Within LAK on r2SCAN geometries, an H atom (of a hydroxyl; nearest O at 0.986 and 1.73 Å; its O has Ga at 2.01 Å (which has 5 O), In at 2.18 Å (4 O)) at interstitial H (charge -1; as a hydroxyl; nearest metals Zn at 2.3 Å, Ga at 2.3 Å, In at 2.6 Å, Ga at 2.7 Å and Ga at 3.2 Å) in amorphous InGaZnO4 (remark: such values missed their lab check, which had only other elements; a learned potential made the glass; it may ionize in a larger cell; metals trap two of the electrons, and in HSE06 such forms are almost never as stable as charge +1; includes a lasting rearrangement of the glass) is found to have a ²H C_Q of 0.224 MHz and an EFG asymmetry parameter η of 0.08.